Computed values

When the (100) orthorhombic Tl2GeO3 surface in Cmc21, #36 is calculated with r2SCAN, the E_vac − E_VBM is 5.46 eV.
We ran r2SCAN+rVV10 on the (010) surface of LiZnI3 in Cmc21 and found that its E_vac − E_VBM is 6.55 eV.
We ran r2SCAN+rVV10 on the (102) surface of Ag2BeGeSe4 in I-42m and found that its E_vac − E_VBM is 5.45 eV.
We ran r2SCAN+rVV10 on the (001) orthorhombic SrSnO2 surface in Pmmn, #59 and found that its E_vac − E_VBM is 5.28 eV.